Calculated properties

Task: estimate the r²SCAN result for monoclinic lutetium oxyfluoride.
Answer: average distance d_avg from Lu to the 7 nearest atoms 2.248 Å

Task: estimate the r²SCAN result for Cs2PbZn2Te4 (cesium lead zinc telluride) [No. 12].
Answer: lowest zone-centre optic mode frequency (negative when imaginary) 36.11 cm^-1

Task: estimate the GGA-PBEsol result for CaScCu2Ga2 intermetallic [No. 164].
Answer: ρ_0λ within the basal plane 13.90 10⁻¹⁶ Ω m², ρλ product along [001] 17.34 10⁻¹⁶ Ω m², ν_VRH 0.231, polycrystalline longitudinal elastic wave velocity v_l 5.003 km s⁻¹, polycrystalline transverse sound velocity 2.958 km s⁻¹ and θ_D from the mean sound velocity 372.3 K

Task: estimate the SevenNet-0 (machine-learned potential) result for Ti3Pt [Pm-3n] (remark: without LO-TO splitting).
Answer: ω_max(Γ) 214 cm^-1